First-principles data

Y8Ge3TeSe4 (R-3m), neutral B at an interstitial site, simulation box of 32 atoms by r2SCAN -> electronic DOS in a window of about ±0.4 eV centered on the Fermi energy 0.269 states/eV per atom
RbPt2S3 (R-3m) by PET-OMat-S+D3(BJ) (machine-learned potential) -> volume per atom 24 Å³ per atom
In5N2AsSb2 (Cm), (010) surface, 4.0 Å film by r2SCAN+SOC (remark: doubtful: it includes the strain energy of another functional's geometry) -> surface energy γ 0.4 J/m2
CaSc2Cu9 (C2/m), neutral Cu antisite on the Sc site, simulation box of 36 atoms by r2SCAN -> average outward breathing displacement of the defect's nearest neighbours -0.044 Å, maximum change in position of a host atom 0.189 Å
Sc3Cu2Ga3 (Cmcm), Hf-for-Sc substitution (next to 4 Cu, 7 Ga and 4 Sc), 1 in every 18 substituted by PBEsol -> electronic DOS in a window of about ±0.4 eV centered on the Fermi energy 0.664 states/eV per atom
La6AsP2Te3 (P-1) by r2SCAN+SOC -> electronic DOS in a window of about ±0.4 eV centered on the Fermi energy 0.409 states/eV per atom
anti-Ruddlesden-Popper Na4OI2 (1 0 0), d_slab = 9.3 Å by MS-PBEl -> IP 4.3 eV
LaNi2In (P63/mmc), Sr substituting for La, 1 in 8 by PET-OMAD-S (machine-learned potential) -> substitution energy 0.7 eV
VNi2Zn (P4/mmm), neutral C at an interstitial site, 32-atom supercell, referenced to the pure elements by HSE06 (remark: doubtful: it includes the strain energy of another functional's geometry) -> formation energy E_f -0.1 eV
Pd2NiAu (1 1 0) (P4/mmm), d_slab = 5.9 Å by HSE06 -> largest atomic spin magnetic moment 1.564 μ_B
B2 NiAl (Pm-3m), V substituting for Ni, 1 in 16 by r2SCAN-L -> electronic DOS in a window of about ±0.4 eV centered on the Fermi energy 0.555 states/eV per atom
MoVS4, neutral vacant S site (next to 1 Mo and 2 V) in a sheet, simulation box of 36 atoms by HSE06 -> electronic DOS in a window of about ±0.4 eV centered on the Fermi energy 0.242 states/eV per atom
WIr8 (I4/mmm), (001) surface, 7.7 Å film by r2SCAN -> surface energy γ 3.4 J/m2
Au2Cu (P-62m), (10-10) surface, 19.5 Å film by HSE06 -> electronic DOS in a window of about ±0.2 eV centered on the Fermi energy 0.227 states/eV per atom
EuI2 (Pbca) by PBEsol -> largest atomic spin magnetic moment 6.942 μ_B
HfTa3Sb4 (R3) by PET-OMat-S (machine-learned potential) -> transverse acoustic velocity vT in polycrystalline form 2.114 km s⁻¹, θD from the mean sound velocity 256.7 K
silver sulphide (Ag2S) (P2_12_12_1), (0 0 1) surface, d_slab = 7.1 Å by PBEsol+D3 -> conduction band minimum below the vacuum level 4.5 eV [experiment: Ag2S (P21/c): electron affinity 3.66 eV]
Hf3Ti2Se8Te2, S-for-Se substitution (site 1 of 8) in a sheet, 1 in every 16 substituted by SevenNet-0 (machine-learned potential) -> substitution energy -0.3 eV
Co2AuSi4 (R-3m), Li-for-Au substitution, 1 in every 4 substituted by r2SCAN -> lattice parameter a 3.694 Å, unit cell dimension c 24.66 Å, average distance from the impurity site to the 8 nearest atoms 2.719 Å, change in cell volume per atom 0.728 %
SrRh2O6 (P-31m), neutral O self-interstitial, 27-atom supercell, referenced to the pure elements by WC (remark: doubtful: it includes the strain energy of another functional's geometry) -> formation energy E_f 0.4 eV
SrZn2Al6 (P4/mmm), neutral vacant Zn site, simulation box of 36 atoms by PBEsol -> electronic DOS in a window of about ±0.4 eV centered on the Fermi energy 0.431 states/eV per atom
HfTaSi (1 0 0) (P4/nmm), d_slab = 7.6 Å by LDA -> E_vac − EF 3.9 eV
Zn2PN3 (Cmc21), Se substituting for N (next to 1 P), 1 in 18 by PBEsol -> total magnetization of the cell 0.926 μ_B, largest atomic spin magnetic moment 0.108 μ_B
Y2GeCl2 (R-3m), sheet, 1 ML by r2SCAN+D3(BJ) -> formation enthalpy -1.9 eV/atom
Fr2MgH4 (I4/mmm), neutral H self-interstitial, simulation box of 35 atoms by TASK -> calculated maximum bandgap in the neighbourhood of the Fermi energy 3.678 eV, calculated electronic gap between occupied and empty levels 1.351 eV
HfCo8 (I4/mmm), Ir-for-Co substitution (next to 10 Co and 2 Hf), 1 in every 24 substituted by r2SCAN -> electronic DOS in a window of about ±0.4 eV centered on the Fermi energy 0.815 states/eV per atom, electron spin polarization in an energy window around EF -66.96 %, total magnetization of the cell 37.28 μ_B, largest atomic spin magnetic moment 1.862 μ_B
NbMoSn4 (I4/mcm), Sb-for-Sn substitution, 1 in every 16 substituted by PBEsol -> electronic DOS in a window of about ±0.4 eV centered on the Fermi energy 0.582 states/eV per atom
BaNi2SnSb (P4/nmm) by BEEF-vdW (remark: doubtful: it includes the strain energy of another functional's geometry) -> formation enthalpy -0.5 eV/atom
LaRhAsO (P4/nmm), neutral vacant Rh site, 32-atom supercell, referenced to the pure elements by rMS-RPBEl (remark: doubtful: it includes the strain energy of another functional's geometry) -> formation energy E_f 1.3 eV
InAlSe2 (I4/mcm) by r2SCAN -> lattice parameter a 8.254 Å, unit cell dimension c 6.039 Å, ρ 4.839 g cm⁻³, ⟨dNN⟩ 2.548 Å, minimum interatomic distance 2.391 Å
Cs4RhO4 (C2/m) by mBEEF (remark: doubtful) -> effective mass of electrons 3.48 m_0
ZrGeSeTe3 (Cmc21), sheet, 2 layers by HSE06+D3 -> calculated band gap 1.3 eV